Computed values

DFT (r2SCAN) predicts that Ag2InGaSeTe3 (P1, no. 1) (P1 order with 50% unlike pairs) has a volume of 31 Å³/atom.
HISS predicts that Nb3V2W3 intermetallic (Immm, no. 71) has a calculated bandgap energy of 0.0 eV.
hybrid DFT (HSE06) gives NbAl6 (C2/m) an E_form of -0.1 eV per atom.
HISS predicts that In4GaPSb4 (R3m, no. 160) has a volume of 31 Å³/atom.
rev-vdW-DF2 predicts that NbPtS2TeSe (P1, no. 1) (P1 order with 60% unlike pairs) has an E_form of -0.6 eV per atom.
r²SCAN+D3(BJ) predicts that Cd2Zn2Se3Te (C2, no. 5) has a calculated minimum direct band gap of 1.245 eV.
HLE17 predicts that the cadmium chromium aluminum oxide Cd2CrAl3O8 (R-3m, no. 166) (+3.38% shear strain between [11-20] and [0001]) has a largest local spin magnetic moment μ_spin of 3.070 μB.
DFT (r2SCAN) gives Ti3MoSi4C8 (R3m, no. 160) a volume of 12 Å³/atom.
MACE-MPA-0 (machine-learned potential) predicts that YAl intermetallic (Cmcm, no. 63) has a bulk modulus K of 47 GPa.
WC predicts that the cesium sodium manganese hydride CsNaMnH6 (F-43m, no. 216) (remark: doubtful) has a hole effective mass (harmonic mean over directions) of 1.798 m_0.
DFT (r2SCAN) predicts that RhCu2Al4 (Cmmm) (-1% biaxial strain in the (001) plane) has a density of electronic states g(E) within roughly 0.2 eV on either side of the Fermi level of 0.231 states/eV per atom and an average in-plane stress (σ_xx + σ_yy)/2 (tensile > 0) of -2.928 GPa.
DFT (LDA) predicts that YMnTiSn2 intermetallic (I-4m2, no. 119) has a density of electronic states g(E) within roughly 0.2 eV on either side of the Fermi level of 0.659 states/eV per atom, a spin polarization near E_F of -9.47 % and a largest local spin magnetic moment μ_spin of 2.301 μB.
DFT (PBEsol) gives ZrBr2Cl (Amm2, no. 38) a calculated bandgap energy of 0.2 eV.
DFT (r2SCAN) gives Al4Ru2CoCu intermetallic (Amm2, no. 38) a density of 7.042 g/cm³, an average nearest-neighbor distance ⟨d_NN⟩ of 2.514 Å, an a-axis length of 3.006 Å, a cell parameter along the b axis of 5.831 Å, a unit-cell parameter c of 11.64 Å and an average of the 14 shortest interatomic distances from the Al site of 2.720 Å.
hybrid DFT (HSE06) gives Ag2CdSiS2Se2 (C2, no. 5) (+0.8% uniaxial strain along [010]) a calculated bandgap energy of 1.7 eV.
r²SCAN+rVV10 gives Ti6InBi (Pm-3) a density of electronic states g(E) within roughly 0.2 eV on either side of the Fermi level of 1.586 states/eV per atom.